First-principles data

According to (RPA+rSE)@PBEsol//r2SCAN+rVV10, the reaction 1/2 Cl2(g) → Cl(surface) on Si(111), with one Cl on each top Si atom, after adsorbing 3.5 Cl per nm² (1.15 nm² cell) (remark: r2SCAN+rVV10 missed its lab check on metals; a rebuilt layer, which a real surface needn't reach) has a mean ΔE_rxn from zero up to this coverage of -0.78 eV. At the RPBE//r2SCAN+rVV10 level, the reaction S(g) → S(surface) on S/Al(111) with 1.2 S atoms nm⁻² adsorbed on the originally clean surface (0.83 nm² supercell) (remark: r2SCAN+rVV10 missed its lab check) shows a mean ΔE_rxn from zero up to this coverage of -4.55 eV. According to r2SCAN+rVV10, the reaction Cl(g) → Cl(surface) on Cl/Cu(111) with 6.1 Cl atoms nm⁻² adsorbed on the originally clean surface (0.66 nm² supercell) (remark: this method missed its lab check) has a mean ΔE_rxn from zero up to this coverage of -3.65 eV. At the r2SCAN+rVV10 level, the reaction O(surface) + 2 HBr(g) → 2 Br(surface) + H2O(g) on initially bare monoclinic HfO2(-111), after replacing 5.3 O per nm² by 2 Br each (1.31 nm² cell) (remark: not checked against measurements; a rebuilt layer, which a real surface needn't reach) shows a mean ΔE_rxn from zero up to this coverage of -0.97 eV and a mean differential reaction energy over the coverage step from 3.1 per nm² to this coverage of 0.23 eV.